a-InGaZnO4, O atom (bonded to 2 In and 2 Zn; to 2 In and 1 Zn without the defect; 3.96 Å from the defect) at an O vacancy (charge +2; the missing O was bonded to 1 In, 1 Ga and 2 Zn; nearest metals Zn at 2.2 Å, Zn at 2.4 Å, Ga at 2.5 Å, In at 2.6 Å and Ga at 3.5 Å) | r²SCAN (remark: not checked against measurements; a learned potential made the glass; without the cell's charged background, about 0.2 eV higher per unit of positive charge; with the core hole its sign may differ) | O 1s BE shift (initial state only) vs. mean O BE of the defect-free film: 0.71 eV | ΔEB(O 1s, initial state) with respect to the same site in the defect-free cell: 0.35 eV
the aqueous cleavage of the Si-O bond of SiF3-OAl(OH)2(H2O) (a cluster model of a silicate of Al) by acid hydrolysis with H3O⁺, 3 further explicit waters, etchant at 1 mol/L, associative path | ωB97M-V/SMD//B3LYP-D4 (remark: this method missed its lab check; the change with temperature is unreliable; the metal has fewer neighbors than in many solids, so may react far more easily than its film; the metal may hold too few waters; forms with a further bridge, which can be much lower, were left out) | effective activation Gibbs energy at 80 °C (maximum rise above the lowest preceding minimum, reactants included): 42.9 kJ/mol | log10 of the pseudo-first-order Eyring rate constant per bond in s⁻¹ at 80 °C and 1 mol/L etchant: 6.5 | effective activation Gibbs energy at 160 °C (maximum rise above the lowest preceding minimum, reactants included): 44.6 kJ/mol | log10 of the pseudo-first-order Eyring rate constant per bond in s⁻¹ at 160 °C and 1 mol/L etchant: 7.6